TaWMo2Se8 (P-6m2); PBE+D3(BJ); density of states within about 0.4 eV of the Fermi level 0.200 states/eV per atom
IrCoSi4 (R-3m); GGA-PBEsol; density of states within about 0.2 eV of the Fermi level 0.339 states/eV per atom
M'-YTaO4, -2.25% isotropic strain within the (001) plane; GLLB-SC; mean electron mass 2.41 electron masses
BaSrTi2O6 (Cm), -3% isotropic strain within the (001) plane; MACE-MPA-0 (machine-learned potential); energy relative to the unstrained cell 10.55 meV/atom; mean in-plane stress, positive in tension -5.111 GPa